Simulation summary

Crystal & Symmetry & System & Theory & Result \\
\hline
RbBa7Sr8O16 & C2/m & - & r2SCAN0 & theoretical density 5.50 g/cc; energy above the lowest-energy combination of other phases 75 meV per atom \\
orthorhombic CInZr$_3$ & Cmcm & - & r2SCAN & V/N 19.2 A^3/atom \\
AsCNb$_2$ MAX phase & - & (10$\bar{1}$0) slab, slab: large & the study of adsorption in BEEF-vdW (on RPBE's structures) & BEEF-vdW ensemble spread of the H* binding energy 0.15 eV \\
triclinic Fe$_4$H$_4$Li$_{12}$O$_{32}$P$_7$Sb & P1 & gap: own, wavelength: 589, thickness: 500 & r2SCAN+U with independent particles and r2SCAN+U's gap, where absorption reaches 1 per μm & threshold energy hν for an absorption coefficient of 1 per micron 2.24 eV \\
orthorhombic NiSiTa & Pnma & (210) slab & the study of adsorption in HSE06+D4 (starting from r2SCAN's structures) & H adsorption energy (HSE06+D4) -0.99 eV \\
wurtzite-derived Mg2SbN3 & Cmc21 & - & HSE06 & computed E$_g$ 2.73 eV \\
tetragonal MgN$_2$Zr & I4$_1$/amd & gap: HSE06, wavelength: 589, thickness: 500 & HSE06 (with r2SCAN's spin-orbit coupling added) & computed band gap with SOC 1.55 eV; computed band gap indirectness with SOC (E$_{dir}$ − E$_g$) 0.00 eV \\
SrAg2O2 & I41/amd & no spin & r2SCAN & V/N 16.7 A^3/atom \\
rhombohedral F$_{30}$O$_6$Te$_7$ & R$\bar{3}$ & As dopant on a Te site & the study of a defect (r2SCAN+rVV10, against HSE06's band edges, with one trapped carrier's self-interaction removed) & defect formation energy at mid-gap under the most favorable growth conditions 1.63 eV \\
Sc2PdCu & P4/mmm & neutral Sc vacancy & r2SCAN & change in total supercell magnetisation on introducing a vacancy 0.00 μ_B \\
orthorhombic AlLa$_3$Se$_6$ & Cmc2$_1$ & (110) slab & r2SCAN & surface energy γ 0.48 J m-2 \\
orthorhombic SnTe$_4$Zr & Cmc2$_1$ & - & HSE06+D3 & V/N 29.1 A^3/atom \\
Gd2GeB2O8 & Pbcn & - & r2SCAN+U ΔSCF, scaled to measurement & estimated energy of the first Ce³⁺ 4f–5d absorption band 3.85 eV \\
monoclinic F$_2$NaO$_2$V & P2$_1$ & - & HSE06 & computed min. direct gap 4.44 eV \\
rhombohedral AlCdSbTe & R3m & (11$\bar{2}$0) slab & the study of adsorption in HSE06+D4 (starting from r2SCAN+rVV10's structures) & O adsorption energy (HSE06+D4) -0.06 eV; S adsorption energy (HSE06+D4) -0.53 eV; difference in adsorption energies ΔE$_{ads}$(O) − ΔE$_{ads}$(S) from D4-corrected HSE06 0.474 eV \\
tetragonal SbScZr$_2$ & I$\bar{4}$ & (110) slab & r2SCAN+rVV10 & surface energy γ 1.39 J m-2 \\